Simulation summary

At the hybrid DFT (HSE06) level, the (010) surface of monoclinic Ge2SeTe (No. 8) (4.0 Å thick film) shows a calculated VBM–CBM gap of 1.42 eV.

At the SG4 level, indium-site tin (site 3 of 3) in tetragonal In7GaAs8 (No. 119) (on 1 of 14 sublattice sites) shows a substitution energy of 0.59 eV.

At the r2SCAN+SOC level, sulfur-site tellurium (next to 2 La and 4 Y) in rhombohedral La3Y5S8 (No. 166) (on 1 of 16 sublattice sites) shows an average DOS within approximately ±0.4 eV of the Fermi level of 0.462 states/eV per atom.

At the MGGAC level, a neutral missing hafnium atom (site 1 of 2) in hexagonal Hf4AlC2Te (No. 187) (supercell size: 32 atoms) shows an average DOS within approximately ±0.4 eV of the Fermi level of 0.297 states/eV per atom.

According to r2SCAN+D4, a neutral missing oxygen atom (site 4 of 4) in monoclinic O2I (No. 14) (in the oxygen-rich limit, using a cell of 24 atoms) has an E_form of 1.23 eV.

At the WC level, a neutral indium-on-gold antisite (next to 1 Au, 1 In and 6 Sn) in hexagonal Au2InSn3 (No. 187) (36-atom cell, chemical potentials of the pure elements) (remark: doubtful: it includes the strain energy of another functional's geometry) shows an E_form of 0.29 eV.

According to DFT (r2SCAN), the (10-10) surface of hexagonal W2Fe3P (No. 194) (4.1 Å thick film) has an average DOS within approximately ±0.2 eV of the Fermi level of 0.873 states/eV per atom, a spin polarization ratio near the Fermi energy of -18.29 % and a maximum local spin moment of 2.843 μB.

At the DFT (LDA) level, the (101) surface of tetragonal Pd3ZnIn2 (No. 123) (12.0 Å thick film) shows a vacuum work function of 4.44 eV.